- CdZn$_7$S$_7$Se in P3m1, antimony incorporated on the selenium sublattice (Sb$_{Se}$), site fraction 1/4: r²SCAN (remark: doubtful: the moment doesn't fit the electron count, so bands are partly filled on this k-mesh) calculated electronic gap between occupied and empty levels 0.000 eV
- MgCd2Te3 in Cmc21, (110) surface, 9.0 Å film: r²SCAN E$_{vac}$ − E$_{CBM}$ 3.42 eV
- TaNb$_4$Ge$_3$ (101) surface in I4/mcm, 9.1 Å thick film: GGA-PBEsol calculated bandgap 0.00 eV
- cubic spinel CdIn$_2$O$_4$: LDA calculated largest spacing between adjacent energy levels near the Fermi level 0.937 eV, calculated electronic gap between occupied and empty levels 0.937 eV
- YC$_3$O$_6$H$_3$ in R3m, neutral vacant hydrogen site (Va$_{H}$), supercell size: 26 atoms: HSE06 mean outward displacement of first-shell atoms from the defect site 0.034 angstrom, maximum atomic displacement in the host lattice 0.083 angstrom
- Hf$_2$S$_3$Se in P2$_1$/m, nanosheet, 2 layers thick: HSE06+D3 average distance from each atom to its closest neighbor 2.553 angstrom, distance between the outermost atomic planes 9.172 angstrom, mean interlayer distance 6.264 angstrom
- CaIrPtSi$_2$ in P4/nmm: optB86b-vdW DOS within ~0.2 eV of E$_F$ 0.366 states/eV per atom
- YBiO$_2$I$_2$ in P4mm: MACE-MPA-0+D3(BJ) (machine-learned potential) (remark: without LO-TO splitting) highest Γ-point phonon frequency 474 cm⁻¹
- TaPO$_5$ in P4/nmm: MACE-MPA-0 (machine-learned potential) incompressibility 121 GPa
- AuAg$_4$, (110) surface slab, approx. thickness: 9 Å, orientation: {210} (parent cubic basis): BEEF-vdW DOS within ~0.2 eV of E$_F$ 0.288 states/eV per atom
- CaAu$_6$Zn$_6$ in C2/m: GGA-PBEsol DOS within ~0.4 eV of E$_F$ 0.287 states/eV per atom
- CsFeGaF6 in P312: HSE06 E$_{form}$ -2.81 eV atom⁻¹
- BeCd$_2$SeTe$_2$ in Imm2: PET-OMat-S (machine-learned potential) (remark: without LO-TO splitting) highest Γ-point phonon frequency 430 cm⁻¹
- AgIn in P2$_1$/m: r²SCAN DOS within ~0.2 eV of E$_F$ 0.281 states/eV per atom, average v$_F$ 11.43 10⁵ m/s
- HfPt4S2Se8 in P-3m1, neutral Li interstitial, 45-atom cell, from the pure elements: rVV10 E$_f$ -1.50 eV
- BaCuCrTe3 in P21/m: MS-PBEl net spin moment 0.50 μB per atom